{"formula": "In2B3As5", "sg": "Imm2", "xc": "DFT-PBEsol", "E_form [eV atom⁻¹]": 0.15}
{"formula": "Sn₅SbAs₆", "sg": "Cm", "case": "+1% biaxial strain in the (100) plane", "xc": "PBE+D3(BJ)", "remark": "doubtful: it includes the strain energy of another functional's geometry", "strain energy per atom [meV per atom]": 4.256}
{"formula": "antiperovskite MgCNi₃", "experiment": "a = 3.811 Å (cubic antiperovskite)", "xc": "DFT-PBE", "a-axis lattice constant [Å]": 3.819, "calculated density [g/cm^3]": 6.334, "mean NN distance [Å]": 2.068}
{"formula": "A15 Nb₃Pt", "sg": "Pm3̄n", "case": "at 6 GPa", "xc": "WC", "DOS near EF (about ±0.2 eV) [states/eV per atom]": 1.168}